Simulation summary

When ordered Sn0.5Ge0.5O2(100) (Cmmm, no. 65) (12.9 Å film) is calculated with revTPSS (remark: doubtful: it includes the strain energy of another functional's geometry), the surface energy is 1.1 J/m². We ran LDA on the (100) surface of B3N2As (Imm2) (7.1 Å film) and found that its surface energy is 0.8 J/m². When RbSrCO3F(11-20) (P-6m2, no. 187) (10.5 Å film) is calculated with SevenNet-0 (machine-learned potential), the surface energy is 0.4 J/m². We ran r2SCAN on PbSrNb2O6(100) (I-42m, no. 121) (5.7 Å film) (remark: doubtful: it includes the strain energy of another functional's geometry) and found that its surface energy is 1.0 J/m². We ran PBEsol on the (110) surface of chalcopyrite ZnGeP2 (I-42d) (3.9 Å film) (remark: doubtful: it includes the strain energy of another functional's geometry) and found that its surface energy is 0.7 J/m². When C54 TiGe2(001) (Fddd, no. 70) (11.0 Å film) is calculated with PBE, the surface energy is 1.5 J/m². When MgO(110) (12.0 Å film) is calculated with PBE, the surface energy is 2.2 J/m². Experiment gives MgO (Fm-3m) a mean surface energy of 1.2 J/m² (approximate). When Mg2Sb3(11-20) (P-3m1, no. 164) (7.2 Å film) is calculated with PBE, the surface energy is 0.4 J/m².